Calculated properties

Formula, Case, Method, Remark, Al 2p3/2 XPS peak position on a binding-energy scale zeroed at the adsorbate-free surface's vacuum level and calibrated with one measured line [eV]
"bare, unpassivated (0001) surface of the α polymorph of Al2O3", "surface Al atom (bonded to 6 O; 0.7 Å below the adsorbate-free surface's top heavy atom) beside reacted SiH3Cl (split into SiH3 (on O) and Cl (on Al)), adsorbed at an areal density of 0.73/nm²", r2SCAN ΔSCF on r2SCAN+rVV10 geometries, "its lab check passed, but had no case like this; its calibration, in a metal, may not carry over; other products may be lower", 78.75
hydroxylated α-quartz SiO2(0001) (9.7 geminal OH/nm²), "Al atom (bonded to O and 2 C, and to O of the surface) of intact adsorbed AlMe2(OiPr), adsorbed at an areal density of 0.70/nm²", r2SCAN ΔSCF on r2SCAN+rVV10 geometries, "its lab check passed, but had no case like this; its calibration, in a metal, may not carry over", 78.54